According to PBEsol, In₄Ga₂AlP₇ in R3m has an E_form of -0.28 eV/atom.
According to r2SCAN+rVV10, Zr2AuNiCu2In2 in P-4m2 has a density of states within about 0.2 eV of the Fermi energy of 0.219 states/eV per atom.
At the LDA level, Pt₄CoAl₅ in P4/mmm (+1.5% shear strain between [001] and [100]) (remark: doubtful: the run may have ended in a false, metastable or unconverged electronic or spin state) shows a degree of spin polarisation around EF of -5.06 % and a maximum site-projected spin moment of 0.376 μB.
According to HSE06, Ru2As2TeSe in P-1 (at 4 GPa) has a largest Ru–ligand distance in the first coordination shell of 2.865 Å and a volumetric change of -2.537 %.
According to PBEsol, Ir3AlCu2 in P4mm has an E_form of -0.17 eV/atom.
At the BEEF-vdW level, Rh3NiGa2 in P-3m1 (-2% uniaxial strain along [1-100]) shows a density of states within about 0.2 eV of the Fermi energy of 0.800 states/eV per atom, a degree of spin polarisation around EF of -44.74 % and a maximum site-projected spin moment of 0.690 μB.
According to PET-OMat-S (machine-learned potential), Na₄AlGaF₁₀ in C2/m (+3.6% shear strain between [100] and [010]) has a strain-induced change in total energy of 0.906 meV/atom and a tangential stress of 0.613 GPa.
At the PET-OMat-S+D3(BJ) (machine-learned potential) level, Rb₂CaMgSb₂ in P4̄m2 shows an elastic tensor component C44 of 7.69 GPa, a Voigt-Reuss-Hill Poisson ratio ν_VRH of 0.274, an isotropic aggregate VP of 3.170 km s⁻¹, a transverse sound velocity vt of the polycrystalline aggregate of 1.769 km s⁻¹ and a Debye temperature from elastic constants of 177.5 K.
At the mBEEF level, Ir₂NiCuAl₆ in Amm2 shows a density of states within about 0.2 eV of the Fermi energy of 0.322 states/eV per atom.
According to r²SCAN, Ti3Sb4 in I4/mmm has a density of states within about 0.2 eV of the Fermi energy of 0.638 states/eV per atom.
At the v2-sregTM level, MnRhCoGe in F4̄3m (+1% uniaxial strain along [111]) shows a density of states within about 0.2 eV of the Fermi energy of 0.258 states/eV per atom, a mean Fermi velocity ⟨vF⟩ of 6.352 10⁵ m/s, a degree of spin polarisation around EF of 94.49 % and a maximum site-projected spin moment of 3.356 μB.
According to DD-r2SCANH, ZnGaAlSe3Te in P1 has a theoretical direct band gap of 2.770 eV.
At the PET-OMat-S (machine-learned potential) level, Gd₂Mn₂O₇ in C2/m (-1.2% uniaxial strain along [100]) shows a volume per atom of 15.3 Å³/atom.
At the r²SCAN level, Ir₄MgZnHf₂ in I4/mmm (on the lattice of Ir4MgZnAl2) shows a theoretical band gap of 0.00 eV.
At the PBEsol level, rutile nickel difluoride in P4₂/mnm shows a maximum site-projected spin moment of 1.614 μB. In experiments on it, the ordered moment is 2 μB (tetragonal, for Ni, 23 K).
According to HISS, Zr₂TiCo₂Si₃ in Cmc2₁ has a volume per atom of 14.5 Å³/atom.